Computed values

According to r²SCAN+rVV10, the (10-10) surface of Y3CoAl3Sn2 [P-62m] (18.6 Å film) has an E_vac − EF of 3.63 eV. At the DFT-LDA level, the (1 1 0) face of cubic Ni2SnU (film thickness 4.5 Å) shows an E_vac − EF of 3.78 eV. According to r²SCAN, the (10-10) face of YbHg3 intermetallic [P6_3/mmc] (film thickness 11.2 Å) has an E_vac − EF of 3.28 eV. At the HISS level, the (0 1 0) face of NbVSb4 (niobium vanadium antimonide) [Cm] (film thickness 3.6 Å) (remark: doubtful) shows an E_vac − EF of 4.94 eV.